Simulation summary

NaCd3 (Fm-3m), neutral Na vacancy, 32-atom cell / GGA-PBE / DOS near E$_F$ (about ±0.4 eV): 0.328 states/eV per atom
InGa$_3$N$_4$ (P6$_3$mc, No. 186), neutral N vacancy (V$_\text{N}$) (site 2 of 2), 32-atom simulation cell / GGA-PBE (remark: doubtful) / M$_{tot}$ per cell: 0.121 Bohr magnetons / largest on-site spin moment: 0.016 Bohr magnetons
GaAlPSb (R3m, No. 160), Sn dopant on an Al site (Sn$_\text{Al}$), 1/7 substitution / GGA-PBEsol / a-axis length: 4.146 Å / lattice parameter c: 20.21 Å / ⟨d$_{NN}$⟩ (dopant site, 4-fold coordination): 2.692 Å / relative variation of the volume per atom: 2.104 %
Al$_5$P$_3$As$_2$(010) surface (Imm2, No. 44), d$_{slab}$ = 9.8 Å / DFT-LDA / ionization energy: 5.68 eV
TiGeSb(100) surface (P4/nmm, No. 129), d$_{slab}$ = 7.4 Å / GGA-PBEsol / γ$_{surf}$: 1.45 J m-2
HfTa$_2$O$_6$(11$\bar{2}$0) surface (P$\bar{3}$m1, No. 164), d$_{slab}$ = 7.2 Å / GGA-PBEsol / ionization energy: 4.25 eV
Fe$_2$CoPd (P4/mmm, No. 123) / GGA-PBE / a-axis length: 2.742 Å / lattice parameter c: 6.750 Å / ρ: 9.062 g/cm^3 / avg. NN distance r$_{NN}$: 2.516 Å / minimum nearest-neighbour distance: 2.457 Å
Mo$_2$S$_3$Se (Cm, No. 8) / rev-vdW-DF2 / volume: 18.4 A^3/atom
Zr$_4$CuHg (P4/mmm, No. 123), neutral Cu antisite on the Hg site (Cu$_\text{Hg}$), vs. pure elements, 24 atoms/cell / GGA-PBE / formation energy: 0.41 eV
Pt$_3$Ni$_5$Si$_8$ (Cm, No. 8), neutral Si vacancy (V$_\text{Si}$) (site 2 of 6), vs. pure elements, 32 atoms/cell / DFT-LDA (remark: doubtful: it includes the strain energy of another functional's geometry) / formation energy: 2.38 eV
Co$_3$PdSi$_4$ (R3, No. 146), Ga dopant on a Si site (Ga$_\text{Si}$) (next to 6 Co, 1 Pd and 6 Si), x_Ga = 25% / GGA-PBEsol (remark: doubtful: the average over energy may be far from the value at the Fermi level itself, and can even change the other way) / DOS near E$_F$ (about ±0.4 eV): 0.348 states/eV per atom
KNi$_2$In$_9$ (P6/mmm, No. 191) / DFT-LDA / DOS near E$_F$ (about ±0.4 eV): 0.332 states/eV per atom
Mg$_2$ZnCl$_6$ (C2/m, No. 12), two-dimensional (2D) nanosheet, 1 layer thick / MACE-MPA-0+D3(BJ) (machine-learned potential) / formation enthalpy: -1.77 eV per atom
AlB$_3$Sb$_4$ (P$\bar{4}$3m, No. 215) / GGA-PBE / ρ: 5.351 g/cm^3 / avg. NN distance r$_{NN}$: 2.375 Å / a-axis length: 5.535 Å / mean separation ⟨d⟩ between boron and its 4 closest neighbors: 2.351 Å / mean separation ⟨d⟩ between aluminum and its 4 closest neighbors: 2.547 Å
CuPt-ordered Ga$_2$AsSb (R3m, No. 160), neutral native Ga interstitial (Ga$_\text{i}$), vs. pure elements, 28 atoms/cell / PET-OMAD-S (machine-learned potential) / formation energy: 1.54 eV
HfSnS$_4$ (Imma, No. 74) / r2SCAN meta-GGA / volume: 23.5 A^3/atom
L10 NiFe(101) surface (P4/mmm, No. 123), d$_{slab}$ = 4.1 Å / GGA-PBE / work function φ: 4.75 eV
hexagonal GdCl$_3$(0001) surface, d$_{slab}$ = 8.1 Å / GGA-PBEsol / electron affinity (EA): 5.33 eV
VAsBr (P3m1, No. 156), two-dimensional (2D) nanosheet, 1 layer thick / PBE+D3(BJ) / DOS near E$_F$ (about ±0.2 eV): 0.981 states/eV per atom / near-E$_F$ spin polarization: 84.36 % / largest on-site spin moment: 0.902 Bohr magnetons
In$_4$GaAlN$_6$ (Cm, No. 8) / GFN1-xTB (tight binding) / isotropic shear modulus μ (Hill approximation): 34.56 GPa / Young's modulus E in the Hill approximation: 91.04 GPa / frequency of the highest optical mode at Γ in the computed cell: 493.6 cm^-1 / energy of mixing ΔE$_{mix}$ (reference states: Ga$_5$AlN$_6$ and In$_5$AlN$_6$, both in space group P31m): -42.26 meV/atom / Poisson's ratio from the Hill-averaged bulk and shear moduli: 0.317 / empirical Vickers hardness estimate: 5.218 GPa
Mo$_2$WSe$_3$Te$_3$ (Cm, No. 8) / PET-OMat-S+D3(BJ) (machine-learned potential) / volume: 21.8 A^3/atom
In$_4$Sn$_3$Pb (I$\bar{4}$2m, No. 121) / optB88-vdW / DOS near E$_F$ (about ±0.4 eV): 0.538 states/eV per atom
Si$_2$CGe (P3m1, No. 156), neutral Ge antisite on the Si site (Ge$_\text{Si}$) (4-fold site), vs. pure elements, 36 atoms/cell / r2SCAN meta-GGA / formation energy: 0.57 eV
SnGeBi4Te8 (C2/m), sheet, 2 layers / rev-vdW-DF2 / avg. NN distance r$_{NN}$: 3.060 Å / thickness t measured between outermost atomic centres: 25.04 Å / avg. interlayer spacing: 13.87 Å
YSc$_3$In$_2$N$_6$ (Pmm2, No. 25), neutral Sc vacancy (V$_\text{Sc}$) (site 3 of 3), 24-atom simulation cell / GGA-PBEsol (remark: doubtful) / M$_{tot}$ per cell: 0.415 Bohr magnetons / largest on-site spin moment: 0.151 Bohr magnetons
ZrTiO$_4$(001) surface (P2/c, No. 13), d$_{slab}$ = 10.2 Å / DFT-LDA / ionization energy: 6.16 eV
Mg$_2$Cd$_2$ZnTe$_5$ (Cm, No. 8), neutral Cd vacancy (V$_\text{Cd}$) (site 1 of 2), vs. pure elements, 30 atoms/cell / r2SCAN meta-GGA / formation energy: 3.16 eV
InGa$_2$AlSb$_4$ (Pm, No. 6), Pb dopant on an In site (Pb$_\text{In}$), 1/4 substitution / HSE06+D3(BJ) / largest on-site spin moment: 0.069 Bohr magnetons
NaLi2S3 (Amm2) / r2SCAN meta-GGA (remark: doubtful: it includes the strain energy of another functional's geometry) / energy of mixing ΔE$_{mix}$ (reference states: NaS and LiS, both in space group P$\bar{6}$2m): 33.95 meV/atom
Zn$_4$SSe$_2$Te (P3m1, No. 156), neutral Te vacancy (V$_\text{Te}$), vs. pure elements, 32 atoms/cell / PET-MAD-S 1.6+D3(BJ) (machine-learned potential) / formation energy: 2.93 eV
LaNiBN(100) surface (P4/nmm, No. 129), d$_{slab}$ = 7.4 Å / SevenNet-l3i5 (machine-learned potential) / γ$_{surf}$: 1.25 J m-2
WSnS4 (Imma) / PET-OMAD-S (machine-learned potential) / volume: 22.2 A^3/atom